{"compound": "Cd2Hg2ZnS5(010) surface", "space_group": "Cm, monoclinic", "system": "d_slab = 6.1 Å", "method": "HSE06", "electron affinity χ [eV]": 3.97}
{"compound": "VMn2Zn(110) surface", "space_group": "P4/mmm, tetragonal", "system": "d_slab = 8.2 Å", "method": "r²SCAN", "remark": "doubtful", "density of states N(E) averaged over approximately EF ± 0.2 eV [states/eV per atom]": 0.469, "DOS spin polarization near EF [%]": -5.04, "largest atomic spin magnetic moment [μB]": 3.842}